First-principles data

LDA run on hexagonal V2ScB6 (No. 191) finished: density of states within about 0.4 eV of the Fermi level = 0.312 states/eV per atom
r²SCAN run on monoclinic Ti3Zr2Ge4 (No. 14), (001) in-plane biaxial strain of +2.4% finished: density of states within about 0.4 eV of the Fermi level = 0.592 states/eV per atom, energy relative to the unstrained cell = 17.27 meV/atom, mean in-plane stress, positive in tension = 6.611 GPa
r2SCAN+SOC run on La4FeCuCo2Ge8 (Cm), -1.5% biaxial strain in the (001) plane finished: density of states within about 0.4 eV of the Fermi level = 0.497 states/eV per atom
SCAN run on tetragonal TlBa2SbO6 (No. 123), ordered P4/mmm structure with 67% unlike-atom pairs finished: density of states within about 0.4 eV of the Fermi level = 0.081 states/eV per atom
r²SCAN run on tetragonal Sn2Cu4La (No. 140), lattice fixed to that of SrCu4Sn2 finished: density of states within about 0.4 eV of the Fermi level = 0.281 states/eV per atom
HISS run on monoclinic InAlCu4S6 (No. 8), uniaxially strained by +1% along [001] finished: density of states within about 0.4 eV of the Fermi level = 0.375 states/eV per atom, energy relative to the unstrained cell = 0.425 meV/atom, uniaxial stress, positive in tension = 0.780 GPa
GGA-PBEsol run on Ba2Mg6SnSi2 (Cm) finished: density of states within about 0.4 eV of the Fermi level = 0.398 states/eV per atom
HSE run on orthorhombic HfTi3C3 (No. 63) finished: density of states within about 0.4 eV of the Fermi level = 0.315 states/eV per atom